With r2SCAN, we obtain for tetragonal MgFeGaO4 (#91) a theoretical density of 4.92 g/cc, an energy above the lowest-energy combination of other phases of 27 meV atom⁻¹ and a cohesive energy of 5.13 eV/atom. Calculations on cubic Ba16O15F (#229) with r2SCAN0 yield a theoretical density of 6.07 g/cc and an energy above the lowest-energy combination of other phases of 18 meV atom⁻¹. Calculations on tetragonal NaCu7P8N16 (#82) with B3LYP yield a theoretical density of 4.86 g/cc and an energy above the lowest-energy combination of other phases of 51 meV atom⁻¹. Calculations on Mg8Au6Al (Pm-3m) with r2SCAN yield a theoretical density of 8.44 g/cc, an energy above the lowest-energy combination of other phases of 69 meV atom⁻¹, a cohesive energy of 3.01 eV/atom and a Fermi-level density of states of 0.28 per eV per atom.